Simulation summary

r²SCAN gives layered hexagonal (held flat) ZnO with Mg on 50% of the cation sites, with the dopants filling adjacent basal planes in turn (stress-free, Zn24Mg24O48 cell) (remark: not checked against measurements) an a of 3.464 Å and a lattice constant c of 4.287 Å.
r²SCAN predicts that Zn/Ta co-substituted wurtzite GaN with cation-site fractions of 8.33% Zn and 4.17% Ta (fully relaxed Ga42Zn4Ta2N48 supercell, one special quasi-random structure) (remark: not checked against measurements) has an a of 3.202 Å and a lattice constant c of 5.203 Å.